At the HSE06 ΔSCF on r2SCAN geometries level, Nb on Si's site in α-quartz SiO2 (P3221) (charge +1, atom: O with 1 Si at 1.65 Å and 1 Nb at 1.83 Å, 1.8 Å from the defect) (remark: such values missed their lab check) shows a binding-energy shift of the O 1s photoemission peak from its position in the defect-free material of 1.04 eV.
According to harmonic transition-state theory on rev-vdW-DF2, the reaction Ru(PhEt)(chd)* → Ru(cyclo[CH2CHCHCHCHCH])(PhEt)* + H* on Ru(0001) precovered with 0.6 PhEt per nm² (1.59 nm² cell, PhEt: ethylbenzene, chd: 1,3-cyclohexadiene) (remark: this method missed its lab check on clean surfaces' barriers; any barrier to entering the layer is left out; may be too fast, as any rise to the separated fragments isn't counted) has a log10(s_r) at 300 °C, with s_r the reactive sticking coefficient without blocking by the layer of 0.0.